Calculated properties

SrLaTeSe (space group #160); r2SCAN+rVV10; Fermi-level DOS projected onto Sr 4d orbitals (per eV per Sr atom) 0.35; Fermi-level DOS projected onto La 5d orbitals (per eV per La atom) 1.14; Fermi-level DOS projected onto La 4f orbitals (per eV per La atom) 0.18; Fermi-level DOS projected onto Te 5s orbitals (per eV per Te atom) 0.003; Fermi-level DOS projected onto Te 5p orbitals (per eV per Te atom) 0.072; Fermi-level DOS projected onto Se 4p orbitals (per eV per Se atom) 0.061
RuRhPt<sub>6</sub> (space group #12); DFT-r2SCAN; density of states at the Fermi level 1.31 per eV per atom
Pa<sub>2</sub>NpO<sub>6</sub> (space group #164); r2SCAN+U; E<sub>form</sub> -3.93 eV atom⁻¹
K<sub>3</sub>Cu<sub>2</sub>NiF<sub>9</sub> (space group #5); r2SCAN+U; volume per atom 13.1 Å³ per atom
MgRh<sub>2</sub>Ga<sub>2</sub> (space group #127); DFT-r2SCAN; intraband plasma frequency 4.97 eV; Fermi velocity v<sub>F</sub> (rms) 7.36 ×10⁵ m/s; electrical resistivity times electron MFP 15.1 ×10⁻¹⁶ Ω m²; minimum plasma frequency 4.76 eV; maximum Drude plasma frequency 5.07 eV; best-axis ρλ 14.9 ×10⁻¹⁶ Ω m²
RhPd<sub>12</sub>Pt<sub>3</sub> (space group #123); DFT-r2SCAN; volume magnetization μ<sub>0M</sub> 0.33 T; spin polarisation at the Fermi level -38 %
Mg<sub>4</sub>Au<sub>2</sub>Ga (space group #166); DFT-r2SCAN; real part of the dielectric function at 633 nm -28; imaginary part of the relative permittivity at 633 nm 24
Aurivillius-phase strontium bismuth tantalum oxide (space group #36); DFT-r2SCAN; energy separation between the two highest valence bands 0.00 eV
CeFe2GeO6 (space group C2/m); r2SCAN+U shifted to the HSE06 gap; n (λ = 589 nm, E at 47° to a) 2.34; refractive index for 589 nm light polarised parallel to the b-axis 2.36; index of refraction at 589 nm for light polarized 14° from the c-axis 2.37
LaGaGe (space group #9); DFT-r2SCAN; λ<sub>dip</sub> (reflectance) 550 nm; R at the reflectance dip 44 %
Ba3AgSb2O9 (space group P-3m1); DFT-r2SCAN; average Bader volume of Ag 13.4 Å^3; average Bader volume of Ba 22.2 Å^3; average Bader volume of Sb 9.1 Å^3; average Bader volume of O 13.1 Å^3
HoBiI<sub>6</sub> (space group #5); r2SCAN+rVV10 shifted to the HSE06 gap; n(589 nm, E ⊥ ab) 2.44; refractive index for 589 nm light polarised parallel to the b-axis 2.51; n (E ∥ a, λ = 589 nm) 2.51
CaMgPdGa<sub>2</sub> (space group #44); DFT-r2SCAN; elastic modulus c<sub>11</sub> 77.3 GPa; elastic modulus c<sub>12</sub> 53.9 GPa; elastic modulus c<sub>13</sub> 61.3 GPa; elastic modulus c<sub>22</sub> 81.0 GPa; elastic modulus c<sub>23</sub> 58.3 GPa; elastic modulus c<sub>33</sub> 95.9 GPa
Y2MgTe4 (space group C2/m); r2SCAN+rVV10; elastic modulus c<sub>44</sub> 28.7 GPa; elastic modulus c<sub>55</sub> 27.4 GPa; elastic modulus c<sub>66</sub> 14.8 GPa; elastic modulus c<sub>15</sub> -2.7 GPa; elastic modulus c<sub>25</sub> 3.8 GPa; elastic modulus c<sub>35</sub> 4.5 GPa
TlCoIrCl<sub>6</sub> (space group #5); r2SCAN+U+rVV10; electron effective mass for density of states calculations 14 m_0; effective density of states in the conduction band at 300 K 1.4e+21 cm^-3; energy difference from the first conduction band to the next with the same spin 0.08 eV; hole eff. mass 3.5 m_0; valence-band density-of-states effective mass 7.0 m_0; effective DOS N<sub>v</sub> (T = 300 K) 4.6e+20 cm^-3
LaMgIrIn<sub>3</sub> (space group #51); DFT-r2SCAN; L* 81; CIE 1976 a* coordinate -3; yellowness (b*) 6; CIE 1976 a,b chroma 7
NaTaBr<sub>6</sub> (space group #148); r2SCAN+rVV10 shifted to the HSE06 gap; ordinary-ray index of refraction at a wavelength of 589 nm 2.37; refractive index along the c axis at 589 nm 2.41
Mg<sub>3</sub>TiPt<sub>4</sub> (space group #123); DFT-r2SCAN; real part of the dielectric function at 633 nm -8.6; imaginary part of the relative permittivity at 633 nm 17
Nb2MnSi2 (space group P4/mbm); DFT-r2SCAN; E<sub>form</sub> -0.61 eV atom⁻¹
Y<sub>4</sub>Ag<sub>3</sub>Sn (space group #139); DFT-r2SCAN; interband part of Im ε(ω) at a photon energy of 3 eV 10; interband part of Im ε(ω) at a photon energy of 5 eV 6.8
(CNS<sub>3</sub>Br)(AsF<sub>6</sub>) (space group #2); r2SCAN+rVV10; electron effective mass for density of states calculations 9.7 m_0; effective density of states in the conduction band at 300 K 7.6e+20 cm^-3; spacing of the two lowest CBs 1.42 eV; hole eff. mass 9.9 m_0; valence-band density-of-states effective mass 9.1 m_0; effective DOS N<sub>v</sub> (T = 300 K) 6.9e+20 cm^-3
Li<sub>2</sub>CoSi<sub>2</sub>O<sub>6</sub> (space group #43); r2SCAN+U; electron effective mass for density of states calculations 12 m_0; effective density of states in the conduction band at 300 K 1.1e+21 cm^-3; energy difference from the first conduction band to the next with the same spin 0.00 eV; valence-band density-of-states effective mass 19 m_0; effective DOS N<sub>v</sub> (T = 300 K) 2e+21 cm^-3; separation of the two highest valence bands in the VBM spin channel 0.00 eV
Ag<sub>3</sub>Ga<sub>5</sub> (space group #44); DFT-r2SCAN; width of the hyperbolic region 0.00 eV; mean interband ε″ (800–2500 nm) 79
Y3Au2Al4 (space group C2/m); DFT-r2SCAN; d<sub>NN</sub>(Au–Al) 2.60 Å; d<sub>NN</sub>(Y–Al) 3.00 Å; d<sub>NN</sub>(Y–Au) 3.06 Å